DFT results

ωB97M-V//ωB97X-D3(BJ) predicts that the gas-phase dissociative ionization e⁻ + InMe2(NEt2) → InMe(NEt2) + CH3⁺ + 2 e⁻ (remark: not checked against measurements) has a 0 K thermochemical limit for the reaction of 12.49 eV.
PBE0-D3(BJ)//ωB97X-D3(BJ) predicts that gas-phase dissociative attachment (e + SnF(NH2)2 → NH2⁻ + SnF(NH2)) (remark: not checked against measurements) has a 0 K thermochemical limit for the reaction of 0.63 eV.
ωB97M-V//ωB97X-D3(BJ) gives the gas-phase dissociative ionization e⁻ + Mo(NtBu)2Br → Mo(NtBu)Br + NtBu⁺ (rearranged) + 2 e⁻ (remark: not checked against measurements) a 0 K thermochemical limit for the reaction of 10.31 eV.
CCSD(T)//ωB97X-D3(BJ) predicts that the gas-phase dissociative electron attachment e⁻ + GeMe2Cl → GeMe2⁻ + Cl (remark: not checked against measurements) has a 0 K thermochemical limit for the reaction of 2.55 eV.
B2GP-PLYP-D3(BJ)//ωB97X-D3(BJ) predicts that the gas-phase dissociative ionization e⁻ + tBuI → CH3CICH3⁺ + CH3 + 2 e⁻ (parent molecule: tert-butyl iodide) (remark: this method's mean absolute error is over its lab check's limit) has a 0 K thermochemical limit for the reaction of 10.69 eV.
CCSD(T)//ωB97X-D3(BJ) gives IrI⁻ formation through loss of neutral CO in DEA to gaseous IrI(CO) (remark: not checked against measurements; a ground state's spin is unsure) a 0 K thermochemical limit for the reaction of 0.30 eV.
r²SCAN-D4//ωB97X-D3(BJ) predicts that the gas-phase dissociative ionization e⁻ + GeMeEt → GeEt⁺ + CH3 + 2 e⁻ (remark: not checked against measurements) has a 0 K thermochemical limit for the reaction of 9.43 eV.
PBE0-D3(BJ)//ωB97X-D3(BJ) gives the MoCl2I + Cl⁺ + 2e⁻ channel in the electron ionization of gas-phase MoCl3I (remark: not checked against measurements) a 0 K thermochemical limit for the reaction of 16.45 eV.
CCSD(T)//ωB97X-D3(BJ) predicts that the gas-phase dissociative ionization e⁻ + BBr3(NCMe) → BBr3⁺ + MeCN + 2 e⁻ (NCMe: acetonitrile) (remark: not checked against measurements) has a 0 K thermochemical limit for the reaction of 10.91 eV.
B2GP-PLYP-D3(BJ)//ωB97X-D3(BJ) gives the gas-phase dissociative ionization e⁻ + MoO(NH2)2 → MoO(NH2)⁺ + NH2 + 2 e⁻ (remark: not checked against measurements; a ground state's spin is unsure) a 0 K thermochemical limit for the reaction of 11.25 eV.
B2GP-PLYP-D3(BJ)//ωB97X-D3(BJ) predicts that the gas-phase dissociative electron attachment e⁻ + TiCl(OMe) → TiCl + OCH3⁻ (remark: not checked against measurements) has a 0 K thermochemical limit for the reaction of 3.45 eV.
B2GP-PLYP-D3(BJ)//ωB97X-D3(BJ) gives dissociative electron attachment to gas-phase SbHBr yielding SbBr⁻ + H (remark: not checked against measurements) a 0 K thermochemical limit for the reaction of 0.89 eV.
PBE0-D3(BJ)//ωB97X-D3(BJ) gives the gas-phase dissociative electron attachment e⁻ + HfCl(OH)3 → Hf(OH)3 + Cl⁻ (remark: not checked against measurements) a 0 K thermochemical limit for the reaction of 1.78 eV.
r²SCAN-D4//ωB97X-D3(BJ) gives the gas-phase dissociative ionization e⁻ + ScH(NHMe)2 → Sc(NHMe)2 + H⁺ + 2 e⁻ (remark: not checked against measurements) a 0 K thermochemical limit for the reaction of 16.70 eV.
PBE0-D3(BJ)//ωB97X-D3(BJ) predicts that the gas-phase dissociative ionization e⁻ + Hdmamp → (CH3)2NCHC(CH3)2OH⁺ + H + 2 e⁻ (parent molecule: 1-dimethylamino-2-methyl-2-propanol) has a 0 K thermochemical limit for the reaction of 8.96 eV.
CCSD(T)//ωB97X-D3(BJ) gives the gas-phase dissociative ionization e⁻ + Te(iPr)Cl → Te(iPr) + Cl⁺ + 2 e⁻ (remark: not checked against measurements; a structure keeps a stray imaginary mode) a 0 K thermochemical limit for the reaction of 15.55 eV.
CCSD(T)//ωB97X-D3(BJ) gives the gas-phase dissociative ionization e⁻ + IrCl(PF3) → IrCl⁺ + PF3 + 2 e⁻ (remark: not checked against measurements) a 0 K thermochemical limit for the reaction of 11.46 eV.
PBE0-D3(BJ)//ωB97X-D3(BJ) predicts that the gas-phase EI fragmentation TaFCl3 + e⁻ → [TaCl3]⁺ + F + 2e⁻ (remark: not checked against measurements) has a 0 K thermochemical limit for the reaction of 13.33 eV.
B2GP-PLYP-D3(BJ)//ωB97X-D3(BJ) gives gas-phase Pt(O2CH)⁺ production via e⁻ + Pt(O2CH)2 → Pt(O2CH)⁺ + O2CH + 2e⁻ (remark: not checked against measurements) a 0 K thermochemical limit for the reaction of 13.38 eV.
CCSD(T)//ωB97X-D3(BJ) gives the gas-phase dissociative ionization e⁻ + InMe2(NMe2) → InMe2 + NMe2⁺ + 2 e⁻ (remark: not checked against measurements; a ground state's spin is unsure; the ion is taken intact, though it has a lower isomer) a 0 K thermochemical limit for the reaction of 11.75 eV.
B2GP-PLYP-D3(BJ)//ωB97X-D3(BJ) gives the gas-phase ion-pair formation e⁻ + WO(OMe)2 → WO(OMe)⁻ + OCH3⁺ (rearranged) + e⁻ (remark: not checked against measurements; a ground state's spin is unsure) a 0 K thermochemical limit for the reaction of 10.88 eV.
CCSD(T)//ωB97X-D3(BJ) predicts that the gas-phase dissociative ionization e⁻ + InH2Me → InH2⁺ + CH3 + 2 e⁻ (remark: not checked against measurements) has a 0 K thermochemical limit for the reaction of 9.41 eV.
r²SCAN-D4//ωB97X-D3(BJ) predicts that the gas-phase EI fragmentation HNiPr2 + e⁻ → [(CH3)2CHNHC(CH3)2]⁺ + H + 2e⁻ (parent molecule: diisopropylamine) has a 0 K thermochemical limit for the reaction of 8.47 eV.
r²SCAN-D4//ωB97X-D3(BJ) predicts that the gas-phase dissociative ionization e⁻ + ScCl3(NCMe) → ScCl3⁺ + MeCN + 2 e⁻ (NCMe: acetonitrile) (remark: not checked against measurements) has a 0 K thermochemical limit for the reaction of 12.04 eV.